Computed values

1. AgBi3Te5 (space group C2/m): HSE06 theoretical electronic band gap 0.6 eV
2. hexagonal BiIn₂Pd₆ (space group P6̄2m): r2SCAN dNN(Pd–In) 2.66 angstrom, dNN(Pd–Bi) 2.76 angstrom
3. tetragonal AgNiCa₂N (space group P4/mmm): r2SCAN bulk modulus B0 77 GPa
4. Mg2VSbO6 (space group R3): r2SCAN V-site μ_spin magnitude (incl. SOC) 1.51 μ_B
5. rhombohedral MnNiBi₂O₆ (space group R3): r2SCAN+U Mn 3d electron count per atom (filled states) 4.8, mean energy of the filled manganese 3d states measured from the valence band edge -4.19 eV, O 2p electron count per atom (filled states) 5.0, mean energy of the filled oxygen 2p states measured from the valence band edge -3.01 eV
6. tetragonal MoNpCdO₆ (space group P4₂nm): r2SCAN+U spin splitting between the valence band edges 1.94 eV, E_CBM(opposite spin) − E_CBM 0.77 eV
7. orthorhombic MnLaBaS₄ (space group Cmcm): r2SCAN resistivity–mean free path product along the worst axis 259 ×10⁻¹⁶ Ω m², spin polarization of the current 100 %
8. monoclinic Sc₈As₄Se₃ (space group C2/m): r2SCAN enthalpy of formation -1.6 eV atom⁻¹
9. orthorhombic Pu₂CuTlO₈ (space group Cmmm): HSE06 theoretical electronic band gap 0.8 eV
10. monoclinic RhTi₂Si₂ (space group C2/m): r2SCAN ε″ (interband, 3 eV) 14, ε″ (interband, 5 eV) 9.8
11. tetragonal Pt₃Pd (space group I4/mmm): r2SCAN d ln M/d ln V 4.82, bulk modulus 244 GPa
12. monoclinic LaSi₂ (space group C2/m): r2SCAN resistivity–mean free path product along the worst axis 55.8 ×10⁻¹⁶ Ω m²